Q: What does rev-vdW-DF2 give for RuO(CH3)F3 adsorbed on the Ru(0001) surface?
A: The d_max(C-H) within the adsorbate is 1.20 Å, the d_max(Ru-F) within the adsorbate is 2.31 Å and the Ru-O bond length of the adsorbed species is 2.13 Å.

Q: What does rev-vdW-DF2 give for CH3Cl on Si-terminated hexagonal MoSi2(10-11)?
A: The d_max(C-H) within the adsorbate is 1.10 Å and the C-Cl bond length of the adsorbed species is 1.80 Å.

Task: estimate the rev-vdW-DF2 result for Al(CH3CH(CH2)CH3)2(CH2CHCH2) adsorbed on Al/Ir-terminated IrAl(110) (remark: a pose with a barely broken bond is lower; some starts fell apart, so it may be short-lived).
Answer: d_max(C-H) within the adsorbate 1.18 Å

Task: estimate the rev-vdW-DF2 result for C2H6 adsorbed on the Cu(111) surface.
Answer: d_max(C-H) within the adsorbate 1.11 Å and length of the C–C bond in the adsorbed state 1.52 Å